r2SCAN on HSE06 geometries predicts that the (La(Zr) + La(Zr)) complex in zircon-type ZrSiO₄ (charge state -1, total spin 1/2, point group approx. Cs) has an integrated spin density summed over all La sites of 0.02 electrons, an integrated spin density summed over all O sites of 1.01 electrons, an integrated spin density summed over all Si sites of -0.02 electrons and an integrated spin density summed over all Zr sites of -0.01 electrons.
HSE06 hybrid DFT predicts that a Zr(La) center in hexagonal lanthanum oxide (charge state 0, total spin 1/2, point group approx. Cs) (remark: this charge is never the stable one) has an integrated spin density summed over all La sites of 0.26 electrons, an integrated spin density summed over all O sites of 0.42 electrons and an integrated spin density summed over all Zr sites of 0.32 electrons.